MoSSe (P-6m2), +1.6% biaxial strain in the (0001) plane, other dimensions held by PBE+D3(BJ) → average nearest-neighbor distance 2.476 Å, min. Se–1NN distance 2.525 Å, longest Se–X distance (X = first-shell neighbor) 2.525 Å
ordered Ga$_{0.75}$Al$_{0.25}$As (P3m1), at 2 GPa by PET-MAD-S 1.6 (machine-learned potential) → volume per atom 22.2 Å³/atom
AgScF$_4$ (R-3m) by PBE → Voigt–Reuss–Hill shear modulus 25.25 GPa, Young's modulus E in the Hill approximation 68.75 GPa, C$_{11}$ 121.1 GPa, C$_{12}$ 81.03 GPa, C$_{13}$ 59.67 GPa
CoCu3 (P4/mmm) by EAM (force field) → volume per atom 11.7 Å³/atom
ordered HfTa$_{0.5}$Nb$_{0.5}$C$_2$ (C2/m) by MACE-MPA-0 (machine-learned potential) → bulk elastic modulus 320 GPa
BaSb$_2$O$_6$ (P-31m), +1.6% biaxial strain in the (0001) plane by PBEsol → strain energy per atom 6.088 meV atom⁻¹, average in-plane stress (tensile positive) 3.864 GPa
Na$_5$AgTe$_3$ (P-62m) by HSE06@PBE → calculated E$_g$ (direct) 1.353 eV
YAlO$_3$ (R3) by PBEsol (remark: doubtful) → harmonic average of the effective mass of holes over crystal directions 1.211 mₑ
α-MoSi$_2$, at 12 GPa by PBEsol → volumetric change -4.832 %
GeZrO$_4$ (Cmmm) by GW (G₀W₀@LDA) → calculated E$_g$ (direct) 3.068 eV
ordered Hf$_{0.2}$Zr$_{0.8}$N (C2/m) by MACE-MPA-0 (machine-learned potential) → volume per atom 12.1 Å³/atom
ScInN2 (P4/mmm) by PBEsol (remark: doubtful) → harmonic average of the effective mass of holes over crystal directions 0.511 mₑ
Ba$_2$AgSb (Fm-3m), +3% biaxial strain in the (001) plane, other dimensions held by PBE0 → calculated E$_g$ (direct) 1.482 eV
YScAlN$_3$ (Amm2) by PET-OMat-S (machine-learned potential) → ΔE$_f$ -1.41 eV atom⁻¹
Ru$_3$Rh (Pm-3m) by PBEsol → a-axis lattice constant 3.769 Å, theoretical density 12.59 g/cm³, average nearest-neighbor distance 2.665 Å, min. Ru–1NN distance 2.665 Å, longest Ru–X distance (X = first-shell neighbor) 2.665 Å
Sc$_5$SbSe$_9$, atomically thin sheet by PBEsol → ΔE$_f$ -1.42 eV atom⁻¹